Relaxed structures from a DFT study of interstitial H near the interface of Al2O3 on 4H-SiC(0001)

They can include metastable forms and reference structures, such as a clean host or a free molecule. Learned potentials proposed many of the starting structures, and made any amorphous part.

A periodic cell (Al50C75H5O81Si75, net moment 1 μB), relaxed in r2SCAN:
286
Lattice="11.0974 0 0 -0.4268 11.0892 0 0.2194 0.2714 24.2736" pbc="T T T"
C 8.163 0.79 0.103
C 10.292 3.088 0.245
C 7.294 3.743 0.207
C 4.254 4.438 0.16
C 6.473 6.656 0.218
C 0.426 8.208 0.197
C 8.671 8.924 0.247
C 5.57 9.62 0.19
C 0.072 0.092 0.272
C 5.159 1.511 0.29
C 2.204 2.305 0.326
C 1.26 5.201 0.313
C 3.415 7.513 0.286
C 2.58 10.441 0.347
C 9.441 5.983 0.418
Si 6.474 0.261 0.788
Si 8.591 2.519 0.785
Si 5.593 3.264 0.819
Si 4.736 6.174 0.763
Si 1.687 6.989 0.842
Si 6.884 8.394 0.786
Si 8.988 10.685 0.824
Si 0.424 1.864 0.887
Si 7.718 5.44 0.894
Si 3.928 9.19 0.936
Si 0.869 9.866 0.915
Si 3.502 1.058 0.983
Si 2.629 4.038 0.967
Si 10.675 4.724 1.025
Si 9.903 7.692 0.97
C 6.455 0.295 2.716
C 8.58 2.516 2.725
C 5.585 3.264 2.737
C 4.725 6.22 2.703
C 6.898 8.435 2.71
C 9.022 10.672 2.732
C 3.461 1.055 2.825
C 0.483 1.798 2.773
C 2.6 4.012 2.82
C 7.719 5.467 2.784
C 1.735 6.953 2.758
C 9.868 7.704 2.83
C 3.882 9.194 2.797
C 0.894 9.918 2.789
C 10.706 4.742 2.868
Si 1.747 0.553 3.42
Si 9.854 1.302 3.39
Si 6.878 2.025 3.363
Si 3.902 2.785 3.429
Si 8.986 4.229 3.425
Si 6.009 4.986 3.384
Si 3.035 5.747 3.405
Si 8.151 7.196 3.403
Si 5.182 7.937 3.366
Si 2.175 8.677 3.412
Si 10.281 9.434 3.419
Si 7.309 10.161 3.364
Si 4.337 10.906 3.417
Si 0.896 3.512 3.452
Si 0.045 6.47 3.452
C 1.749 0.551 5.305
C 9.859 1.299 5.29
C 6.868 2.027 5.273
C 3.89 2.776 5.312
C 0.901 3.506 5.329
C 8.997 4.242 5.314
C 6.01 4.991 5.284
C 3.033 5.735 5.301
C 0.046 6.469 5.329
C 8.148 7.205 5.296
C 5.17 7.941 5.273
C 2.177 8.679 5.302
C 10.284 9.434 5.303
C 7.302 10.16 5.268
C 4.317 10.903 5.3
Si 6.45 0.302 5.915
Si 3.459 1.046 5.928
Si 0.469 1.781 5.938
Si 8.567 2.521 5.928
Si 5.6 3.268 5.924
Si 2.609 4.009 5.941
Si 10.708 4.74 5.946
Si 7.718 5.482 5.927
Si 4.74 6.223 5.927
Si 1.752 6.957 5.946
Si 9.855 7.706 5.93
Si 6.871 8.438 5.918
Si 3.889 9.173 5.923
Si 0.896 9.913 5.932
Si 9.001 10.662 5.92
C 6.441 0.297 7.797
C 3.458 1.044 7.807
C 0.474 1.777 7.818
C 8.563 2.52 7.816
C 5.603 3.27 7.809
C 2.609 4.003 7.825
C 10.711 4.736 7.826
C 7.727 5.485 7.809
C 4.741 6.221 7.815
C 1.754 6.947 7.827
C 9.858 7.705 7.804
C 6.866 8.437 7.804
C 3.885 9.173 7.814
C 0.902 9.903 7.811
C 9 10.661 7.801
Si 8.134 0.791 8.445
Si 5.17 1.541 8.432
Si 10.275 3.003 8.443
Si 8.571 8.934 8.443
Si 10.716 11.134 8.439
Si 2.185 2.277 8.454
Si 7.3 3.778 8.471
Si 4.319 4.495 8.456
Si 1.322 5.224 8.47
Si 9.431 5.987 8.452
Si 6.45 6.711 8.461
Si 3.458 7.449 8.461
Si 0.467 8.177 8.455
Si 5.59 9.664 8.462
Si 2.604 10.411 8.452
C 8.114 0.783 10.335
C 5.168 1.551 10.298
C 10.263 2.987 10.32
C 9.447 6.001 10.32
C 6.456 6.707 10.343
C 0.476 8.162 10.343
C 8.567 8.94 10.316
C 2.604 10.418 10.347
C 10.722 11.117 10.319
C 2.192 2.279 10.359
C 7.306 3.796 10.389
C 4.318 4.487 10.351
C 1.319 5.204 10.374
C 3.45 7.442 10.354
C 5.581 9.658 10.363
Si 0.468 1.762 10.91
Si 8.548 2.502 10.912
Si 8.992 10.656 10.919
Si 6.401 0.297 10.984
Si 3.481 1.054 10.959
Si 5.604 3.259 10.963
Si 2.615 4 10.97
Si 10.678 4.725 10.956
Si 7.775 5.545 11.049
Si 4.756 6.22 10.96
Si 1.746 6.921 10.979
Si 9.852 7.722 10.967
Si 6.869 8.426 11.004
Si 3.875 9.164 10.964
Si 0.904 9.88 10.954
H 0.493 1.722 12.384
O 10.555 4.66 12.536
H 4.729 6.198 12.45
O 9.068 10.737 12.548
O 6.186 0.364 12.611
O 3.613 1.122 12.625
O 8.435 2.433 12.568
O 5.567 3.162 12.63
O 2.751 4.004 12.647
O 1.83 6.878 12.636
O 9.747 7.899 12.614
O 6.91 8.302 12.6
O 3.768 9.252 12.608
O 0.894 9.686 12.591
O 7.98 5.727 12.671
Al 4.27 10.822 13.506
Al 3.915 2.821 13.623
Al 8.108 7.44 13.57
Al 9.354 4.098 13.697
Al 2.014 8.48 13.69
Al 10.185 9.434 13.7
Al 9.567 1.045 13.768
Al 6.887 2.341 13.755
Al 2.556 5.408 13.964
O 10.326 2.619 14.165
O 10.52 11.137 14.384
O 7.955 1.017 14.604
O 7.725 3.763 14.583
O 8.71 8.914 14.617
O 2.73 10.151 14.583
O 5.077 1.851 14.65
O 2.89 7.068 14.74
O 2.085 1.747 14.795
O 3.9 4.344 14.768
O 0.477 8.743 14.756
Al 1.139 11.1 14.841
O 1.244 4.572 14.964
Al 0.719 2.826 15.068
O 9.745 5.232 15.069
O 5.213 10.337 15.079
O 7.615 6.83 15.241
Al 7.9 5.135 15.738
Al 6.666 11.158 15.768
Al 0.122 5.512 15.995
Al 3.873 9.576 16.044
Al 8.158 8.386 16.227
Al 4.714 1.427 16.321
Al 4.412 4.396 16.461
Al 2.831 7.145 16.512
O 0.964 6.91 16.613
Al 0.399 8.642 16.587
O 0.638 10.693 16.571
O 11.041 2.394 16.659
O 6.22 4.377 16.706
O 4.544 7.968 16.836
O 2.335 8.879 16.817
O 6.395 1.386 16.864
O 7.373 10.008 16.893
O 3.543 11.083 16.985
O 9.726 8.483 17.135
O 4.025 2.797 17.227
O 8.844 5.039 17.331
O 3.216 5.517 17.305
Al 0.314 0.939 17.575
Al 6.901 2.949 17.639
O 0.319 4.736 17.649
O 7.314 7.444 17.727
Al 10.054 3.559 17.761
Al 1.993 10.457 17.813
O 8.576 2.549 17.954
Al 5.645 7.781 18.211
O 1.931 1.076 18.32
Al 8.658 6.458 18.376
Al 1.834 5.166 18.491
O 0.609 9.112 18.601
O 9.761 11.214 18.581
Al 3.243 2.17 18.722
Al 7.122 10.293 18.672
Al 9.927 9.05 18.947
O 5.551 9.477 18.917
Al 9.139 1.434 19.342
O 10.57 2.645 19.286
O 6.291 3.495 19.276
O 2.277 3.551 19.321
O 2.78 9.984 19.294
O 9.865 7.227 19.407
O 7.407 0.788 19.483
O 4.625 1.252 19.536
O 5.378 6.462 19.516
O 1.743 6.569 19.624
O 8.212 9.293 19.587
Al 4.349 10.541 19.704
O 8.171 5.527 19.798
Al 1.83 8.478 19.798
Al 6.508 5.122 19.954
Al 0.843 2.938 20.333
Al 5.904 2.211 20.473
O 3.373 8.15 20.672
O 1.442 1.221 20.899
O 0.555 4.569 20.948
Al 9.509 6.278 20.936
Al 4.448 6.909 21.035
O 10.206 9.611 20.954
O 9.54 1.012 21.147
Al 10.647 11.289 21.309
Al 1.517 5.968 21.398
Al 8.494 9.177 21.379
O 4.744 3.03 21.497
O 1.385 9.23 21.503
O 4.511 10.335 21.469
O 3.385 5.582 21.635
O 8.341 7.411 21.736
O 7.291 2.357 21.758
O 6.508 5.204 21.788
O -0.027 6.963 21.764
O 5.744 7.881 21.86
H 11.147 2.606 21.962
Al 3.049 9.351 22.038
O 7.244 10.331 21.969
O 9.261 4.723 22.056
Al 8.225 0.925 22.342
Al 2.14 1.133 22.518
Al 7.673 3.974 22.502
Al 3.958 4.12 22.542
Al 0.001 8.602 22.484
Al 5.736 9.588 22.492
Al 10.874 4.068 22.603
Al 6.924 6.8 22.555
O 0.542 0.444 23.061
O 2.647 2.727 23.097
O 9.378 9.25 23.119
O 2.733 10.888 23.127
O 1.231 5.186 23.176
O 3.537 8.091 23.163
H 5.294 1.785 23.469
H 9.726 6.271 23.606

A periodic cell (Al50C75H5O81Si75, net moment 1 μB), relaxed in r2SCAN:
286
Lattice="11.0974 0 0 -0.4268 11.0892 0 0.2194 0.2714 24.2736" pbc="T T T"
C 8.182 0.82 0.121
C 4.311 4.508 0.135
C 0.466 8.254 0.134
C 10.34 3.142 0.241
C 7.322 3.772 0.244
C 6.487 6.74 0.204
C 8.704 8.988 0.202
C 5.568 9.683 0.21
C 0.086 0.174 0.292
C 5.166 1.574 0.313
C 2.194 2.341 0.327
C 3.449 7.611 0.295
C 1.296 5.298 0.372
C 9.468 6.026 0.413
C 2.6 10.521 0.429
Si 6.483 0.31 0.805
Si 8.617 2.555 0.799
Si 5.62 3.318 0.85
Si 4.765 6.26 0.77
Si 6.903 8.474 0.777
Si 0.458 1.91 0.923
Si 2.676 4.077 0.911
Si 7.733 5.5 0.881
Si 1.73 7.082 0.864
Si 9.932 7.752 0.93
Si 0.871 9.93 0.902
Si 9.012 10.736 0.865
Si 3.51 1.137 1.032
Si 3.951 9.276 1.002
Si 10.71 4.789 1.073
C 6.463 0.353 2.733
C 8.602 2.563 2.735
C 4.738 6.279 2.706
C 6.912 8.492 2.712
C 0.481 1.847 2.801
C 5.598 3.322 2.756
C 2.62 4.063 2.792
C 7.732 5.524 2.776
C 1.758 7.026 2.77
C 9.887 7.761 2.807
C 3.898 9.257 2.846
C 0.897 9.97 2.788
C 9.021 10.714 2.76
C 3.474 1.121 2.864
C 10.719 4.794 2.895
Si 1.753 0.606 3.435
Si 9.863 1.348 3.415
Si 6.892 2.079 3.376
Si 3.913 2.849 3.449
Si 8.994 4.283 3.435
Si 6.023 5.047 3.39
Si 3.048 5.8 3.401
Si 8.168 7.254 3.397
Si 5.198 7.995 3.384
Si 2.186 8.743 3.435
Si 10.291 9.483 3.428
Si 7.314 10.212 3.383
Si 4.351 10.971 3.449
Si 0.917 3.561 3.458
Si 0.061 6.534 3.455
C 1.757 0.598 5.318
C 9.865 1.345 5.309
C 6.88 2.08 5.284
C 3.899 2.833 5.329
C 0.915 3.557 5.335
C 9.005 4.292 5.322
C 6.022 5.045 5.29
C 3.042 5.786 5.302
C 0.057 6.523 5.333
C 8.162 7.256 5.297
C 5.183 7.99 5.287
C 2.185 8.734 5.321
C 10.293 9.48 5.313
C 7.309 10.209 5.285
C 4.329 10.959 5.325
Si 6.462 0.354 5.93
Si 3.467 1.099 5.94
Si 0.478 1.829 5.947
Si 8.577 2.571 5.941
Si 5.612 3.321 5.933
Si 10.719 4.79 5.949
Si 7.729 5.534 5.935
Si 4.749 6.273 5.935
Si 9.865 7.753 5.941
Si 6.883 8.486 5.93
Si 3.901 9.224 5.938
Si 0.903 9.962 5.947
Si 9.01 10.707 5.934
Si 2.618 4.062 5.952
Si 1.762 7.009 5.956
C 6.452 0.346 7.81
C 3.464 1.092 7.816
C 0.48 1.822 7.826
C 8.573 2.567 7.828
C 5.612 3.319 7.818
C 2.615 4.053 7.836
C 10.717 4.784 7.831
C 7.734 5.533 7.82
C 4.746 6.269 7.823
C 1.759 6.995 7.841
C 9.864 7.749 7.817
C 6.874 8.484 7.817
C 3.894 9.221 7.828
C 0.907 9.95 7.824
C 9.01 10.702 7.816
Si 5.178 1.588 8.433
Si 10.287 3.051 8.448
Si 8.147 0.834 8.451
Si 2.19 2.322 8.455
Si 7.31 3.823 8.479
Si 4.327 4.543 8.46
Si 1.323 5.27 8.48
Si 9.438 6.03 8.467
Si 6.456 6.757 8.469
Si 3.466 7.497 8.473
Si 0.471 8.225 8.469
Si 8.579 8.975 8.457
Si 5.601 9.713 8.474
Si 2.61 10.455 8.46
Si 10.726 11.178 8.453
C 8.13 0.82 10.341
C 5.173 1.593 10.298
C 10.276 3.03 10.324
C 9.448 6.038 10.344
C 6.455 6.751 10.35
C 8.572 8.974 10.332
C 10.731 11.158 10.338
C 2.194 2.319 10.355
C 7.316 3.832 10.402
C 4.323 4.531 10.356
C 1.313 5.245 10.388
C 3.454 7.493 10.37
C 0.474 8.211 10.361
C 5.591 9.712 10.381
C 2.608 10.459 10.353
Si 3.48 1.094 10.945
Si 0.474 1.805 10.917
Si 8.569 2.538 10.906
Si 9.003 10.685 10.928
Si 6.415 0.355 10.981
Si 5.607 3.3 10.957
Si 2.615 4.039 10.956
Si 10.671 4.761 10.986
Si 4.756 6.266 10.968
Si 1.743 6.967 10.977
Si 9.852 7.76 10.989
Si 6.87 8.468 11.015
Si 3.884 9.221 10.979
Si 0.914 9.924 10.983
Si 7.767 5.586 11.059
H 0.497 1.77 12.395
H 4.728 6.233 12.459
O 6.226 0.488 12.626
O 3.601 1.163 12.609
O 8.486 2.428 12.563
O 5.575 3.173 12.629
O 2.748 4.016 12.63
O 10.514 4.657 12.57
O 1.798 6.917 12.629
O 9.738 7.914 12.642
O 6.896 8.345 12.611
O 3.796 9.334 12.62
O 0.928 9.734 12.628
O 9.086 10.731 12.562
O 7.929 5.766 12.683
Al 3.956 2.829 13.572
Al 8.049 7.432 13.59
Al 4.276 10.918 13.552
Al 6.9 2.221 13.664
Al 9.35 4.021 13.733
Al 2.033 8.487 13.686
Al 9.581 1.012 13.792
Al 10.113 9.403 13.757
Al 2.538 5.371 13.953
O 10.33 2.576 14.236
O 7.7 3.674 14.543
O 10.443 11.071 14.488
O 7.972 0.968 14.583
O 4.999 1.736 14.614
O 2.755 10.107 14.638
O 3.868 4.285 14.743
O 2.887 7.035 14.696
O 8.656 8.852 14.667
O 0.497 8.8 14.801
O 2.017 1.591 14.861
O 1.22 4.515 14.946
Al 1.083 10.944 14.861
Al 0.742 2.749 15.108
O 5.249 10.329 15.074
O 9.661 5.162 15.154
O 7.545 6.778 15.255
Al 7.757 5.064 15.675
Al 6.711 11.117 15.768
Al 0.093 5.479 15.944
Al 3.93 9.524 16.023
Al 4.754 1.377 16.327
Al 8.083 8.29 16.29
Al 4.395 4.335 16.423
Al 2.869 7.119 16.459
O 6.17 4.323 16.553
O 0.995 6.848 16.551
O 11.126 2.358 16.745
O 4.574 7.921 16.69
Al 0.377 8.565 16.654
O 0.643 10.611 16.671
O 6.444 1.377 16.802
O 2.365 8.834 16.892
O 7.399 9.982 16.918
O 9.682 8.383 17.123
O 3.636 11.008 17.052
O 4.034 2.744 17.214
O 3.2 5.47 17.227
Al 7.111 2.966 17.449
O 8.512 4.706 17.389
Al 0.443 0.911 17.6
O 0.191 4.726 17.586
Al 10 3.479 17.745
O 8.701 2.228 17.825
O 7.137 7.359 17.787
Al 2.081 10.44 17.794
O 2.038 1.057 18.348
Al 1.78 5.116 18.333
Al 5.367 7.709 18.286
Al 8.196 6.107 18.489
O 0.525 8.74 18.579
Al 3.316 2.184 18.744
Al 7.077 10.252 18.674
O 10.555 0.3 18.947
O 5.497 9.532 18.878
O 6.426 3.259 19.05
Al 9.868 8.552 18.959
O 2.224 3.547 19.185
O 9.591 6.829 19.314
Al 9.179 1.458 19.443
O 10.367 2.899 19.447
O 3.728 7.818 19.365
O 2.518 9.972 19.431
O 5.428 6.126 19.468
Al 1.955 8.171 19.519
O 8.244 9.292 19.531
O 7.445 0.757 19.558
O 4.605 1.165 19.631
O 1.615 6.329 19.587
Al 4.185 10.414 19.696
O 7.89 5.239 19.996
Al 6.204 4.686 20.105
Al 0.841 3.032 20.209
Al 6.11 2.013 20.261
Al 4.398 6.926 20.687
Al 10.736 11.045 20.689
O 10.228 9.25 20.791
O 1.139 1.494 21.006
O 5.003 3.457 21.034
Al 9.274 6.136 20.956
O 9.609 0.776 21.236
O 0.704 4.37 21.264
Al 1.477 6.089 21.419
O 1.792 8.098 21.391
Al 8.44 9.16 21.363
O 4.202 10.069 21.412
O 3.436 5.772 21.62
O 8.193 7.39 21.685
O 5.579 7.809 21.719
O 7.295 2.274 21.76
O 10.814 6.777 21.757
O 0.927 10.386 21.942
O 7.065 10.229 21.958
O 9.217 4.642 22.097
O 6.357 5.149 22.053
Al 2.641 9.491 22.193
Al 0.005 8.536 22.308
Al 8.22 0.783 22.362
Al 4.497 4.538 22.38
Al 1.928 0.947 22.503
Al 6.784 6.836 22.534
Al 5.462 9.465 22.524
Al 7.661 3.898 22.562
Al 10.863 4.364 22.762
O 9.367 9.284 23.047
O 2.404 2.52 23.159
O 3.689 8.435 23.227
O 1.233 5.423 23.259
O 2.828 11.018 23.25
H 11.148 0.388 23.496
H 5.274 1.825 23.494
H 9.744 6.345 23.598

A periodic cell (Al50C75H5O81Si75, net moment 1 μB), relaxed in r2SCAN:
286
Lattice="11.0974 0 0 -0.4268 11.0892 0 0.2194 0.2714 24.2736" pbc="T T T"
C 8.162 0.798 0.117
C 0.051 0.034 0.243
C 10.291 3.092 0.234
C 7.299 3.752 0.209
C 4.272 4.441 0.165
C 6.488 6.671 0.213
C 0.441 8.213 0.188
C 8.697 8.914 0.242
C 5.574 9.634 0.183
C 5.161 1.522 0.311
C 2.196 2.323 0.336
C 1.274 5.213 0.319
C 3.426 7.517 0.284
C 2.589 10.479 0.29
C 9.449 5.991 0.414
Si 6.464 0.272 0.806
Si 0.425 1.866 0.846
Si 8.592 2.539 0.795
Si 5.597 3.276 0.835
Si 4.735 6.191 0.758
Si 1.694 6.999 0.834
Si 6.86 8.414 0.806
Si 7.727 5.456 0.894
Si 3.913 9.206 0.912
Si 0.886 9.876 0.897
Si 8.959 10.72 0.883
Si 3.478 1.076 0.979
Si 2.622 4.052 0.973
Si 10.687 4.738 1.014
Si 9.931 7.693 0.982
C 6.456 0.299 2.724
C 0.477 1.784 2.747
C 8.582 2.52 2.728
C 5.591 3.27 2.744
C 4.729 6.224 2.699
C 6.898 8.441 2.715
C 3.462 1.06 2.821
C 2.605 4.017 2.824
C 7.724 5.472 2.781
C 1.74 6.957 2.753
C 9.877 7.705 2.835
C 3.883 9.204 2.781
C 0.907 9.919 2.777
C 9.009 10.665 2.754
C 10.71 4.74 2.86
Si 1.748 0.554 3.413
Si 9.855 1.31 3.393
Si 6.878 2.031 3.368
Si 3.902 2.79 3.429
Si 0.898 3.509 3.438
Si 8.991 4.237 3.424
Si 6.011 4.995 3.385
Si 3.037 5.752 3.402
Si 8.155 7.2 3.404
Si 5.174 7.942 3.361
Si 2.179 8.679 3.407
Si 10.293 9.434 3.418
Si 7.296 10.164 3.384
Si 4.331 10.911 3.414
Si 0.055 6.47 3.452
C 1.751 0.553 5.3
C 9.862 1.3 5.29
C 6.872 2.03 5.275
C 3.893 2.777 5.311
C 0.903 3.503 5.319
C 9 4.245 5.311
C 6.013 4.995 5.283
C 3.036 5.738 5.298
C 0.051 6.468 5.328
C 8.152 7.209 5.295
C 5.17 7.945 5.269
C 2.18 8.681 5.299
C 10.29 9.437 5.301
C 7.301 10.161 5.279
C 4.317 10.906 5.298
Si 6.45 0.306 5.917
Si 3.461 1.048 5.926
Si 0.473 1.782 5.935
Si 8.571 2.523 5.927
Si 5.604 3.27 5.922
Si 2.612 4.009 5.934
Si 10.713 4.739 5.941
Si 7.721 5.484 5.924
Si 4.743 6.226 5.924
Si 1.757 6.959 5.943
Si 9.86 7.706 5.927
Si 6.871 8.438 5.919
Si 3.891 9.176 5.921
Si 0.902 9.915 5.929
Si 9.005 10.663 5.92
C 6.442 0.299 7.799
C 3.46 1.047 7.806
C 0.477 1.779 7.816
C 8.567 2.522 7.814
C 5.606 3.272 7.808
C 2.611 4.004 7.82
C 10.715 4.736 7.822
C 7.73 5.488 7.806
C 4.744 6.224 7.813
C 1.756 6.95 7.825
C 9.861 7.708 7.802
C 6.867 8.438 7.805
C 3.886 9.176 7.814
C 0.905 9.906 7.811
C 9.003 10.662 7.801
Si 8.137 0.793 8.441
Si 5.172 1.543 8.429
Si 10.279 3.004 8.44
Si 4.322 4.497 8.448
Si 9.435 5.987 8.447
Si 8.573 8.934 8.44
Si 10.72 11.135 8.436
Si 2.188 2.278 8.45
Si 7.306 3.779 8.463
Si 1.326 5.225 8.464
Si 6.454 6.711 8.458
Si 3.462 7.451 8.456
Si 0.471 8.178 8.451
Si 5.593 9.665 8.46
Si 2.607 10.414 8.451
C 8.115 0.786 10.334
C 5.171 1.554 10.299
C 10.266 2.989 10.319
C 4.322 4.49 10.345
C 9.451 6.002 10.317
C 6.46 6.706 10.343
C 0.478 8.165 10.342
C 8.569 8.94 10.315
C 10.723 11.119 10.318
C 2.194 2.282 10.36
C 7.313 3.798 10.381
C 1.324 5.206 10.369
C 3.452 7.444 10.352
C 5.583 9.658 10.363
C 2.607 10.423 10.351
Si 0.47 1.764 10.907
Si 8.549 2.506 10.906
Si 5.611 3.266 10.944
Si 8.992 10.658 10.911
Si 6.401 0.298 10.981
Si 3.483 1.062 10.961
Si 2.619 4.004 10.962
Si 10.684 4.729 10.95
Si 7.78 5.544 11.041
Si 4.758 6.222 10.954
Si 1.747 6.923 10.972
Si 9.853 7.724 10.961
Si 6.869 8.426 11
Si 3.875 9.165 10.958
Si 0.904 9.884 10.95
H 0.495 1.721 12.382
H 4.728 6.198 12.445
O 10.571 4.664 12.533
O 9.062 10.737 12.543
O 6.182 0.357 12.611
O 3.623 1.139 12.634
O 8.432 2.443 12.567
O 5.586 3.18 12.617
O 2.764 4.012 12.643
O 1.829 6.878 12.633
O 9.743 7.9 12.612
O 6.908 8.294 12.598
O 3.764 9.249 12.606
O 0.888 9.69 12.591
O 7.993 5.712 12.67
Al 4.26 10.816 13.486
Al 3.97 2.865 13.596
Al 8.109 7.434 13.562
Al 9.353 4.107 13.677
Al 2.003 8.479 13.681
Al 10.169 9.438 13.688
Al 9.561 1.05 13.756
Al 6.893 2.356 13.759
Al 2.549 5.411 13.956
O 10.321 2.623 14.153
O 10.497 11.133 14.387
O 7.954 1.027 14.607
O 7.727 3.77 14.596
O 8.699 8.915 14.614
O 2.718 10.143 14.582
O 5.111 1.904 14.655
O 2.876 7.07 14.741
O 2.054 1.716 14.84
O 3.913 4.366 14.762
O 0.464 8.747 14.752
Al 1.114 11.082 14.843
O 1.25 4.56 14.973
Al 0.706 2.815 15.067
O 9.755 5.233 15.062
O 5.188 10.379 15.092
O 7.62 6.825 15.241
Al 7.938 5.14 15.735
Al 6.666 11.166 15.765
Al 0.125 5.496 16.004
Al 3.845 9.585 16.039
Al 8.153 8.385 16.22
Al 4.718 1.414 16.297
Al 4.411 4.396 16.458
Al 2.818 7.145 16.509
O 0.952 6.905 16.618
Al 0.379 8.633 16.577
O 0.601 10.679 16.575
O 10.989 2.397 16.655
O 6.213 4.377 16.762
O 4.531 7.978 16.831
O 2.315 8.877 16.815
O 6.395 1.383 16.891
O 7.365 10.013 16.891
O 3.511 11.093 16.986
O 9.713 8.474 17.139
O 4.016 2.785 17.198
O 8.874 5.049 17.33
O 3.217 5.519 17.308
Al 0.265 0.935 17.564
Al 6.871 2.95 17.682
O 0.336 4.723 17.669
O 7.312 7.444 17.722
Al 10.061 3.558 17.791
Al 1.952 10.445 17.809
O 8.548 2.601 18.075
Al 5.643 7.772 18.195
O 1.878 1.06 18.333
Al 8.66 6.467 18.373
Al 1.852 5.158 18.506
O 9.676 11.207 18.524
O 0.595 9.109 18.609
Al 3.219 2.14 18.66
Al 7.127 10.31 18.667
Al 9.919 9.069 18.946
O 5.565 9.468 18.899
O 10.635 2.594 19.28
O 2.317 3.539 19.319
O 2.756 9.971 19.28
Al 9.162 1.436 19.387
O 6.198 3.464 19.351
O 9.851 7.241 19.414
O 7.352 0.808 19.541
O 4.593 1.198 19.496
O 5.38 6.459 19.508
O 1.755 6.559 19.647
O 8.21 9.313 19.594
Al 4.335 10.481 19.661
O 8.161 5.517 19.788
Al 1.824 8.465 19.804
Al 6.502 5.117 19.942
Al 5.957 2.047 20.432
Al 0.893 2.92 20.351
O 3.402 8.167 20.652
O 0.574 4.548 20.949
Al 9.509 6.29 20.94
O 1.63 1.291 21.007
Al 4.45 6.907 21.033
O 10.218 9.674 20.993
O 9.583 1.021 21.151
Al 11.202 0.274 21.429
Al 1.504 5.962 21.421
Al 8.508 9.197 21.372
O 4.518 10.371 21.442
O 1.4 9.205 21.487
O 4.484 2.59 21.6
O 3.44 5.515 21.599
O 8.323 7.413 21.713
O 7.243 2.342 21.784
O 6.46 5.154 21.784
O -0.038 6.979 21.758
O 5.75 7.885 21.847
H 11.13 2.57 21.95
O 9.263 4.715 22.039
Al 3.043 9.365 22.044
O 7.257 10.344 21.972
Al 3.083 1.438 22.079
Al 8.265 0.926 22.36
Al 7.686 3.968 22.511
Al 0.013 8.639 22.483
Al 5.744 9.594 22.486
Al 3.957 4.098 22.59
Al 10.886 4.051 22.601
Al 6.915 6.793 22.551
O 2.64 2.803 23.143
O 3.544 8.09 23.141
O 2.761 10.981 23.058
O -0.135 11.218 23.138
O 1.238 5.198 23.163
O 9.319 9.159 23.155
H 5.364 1.788 23.491
H 9.741 6.292 23.602
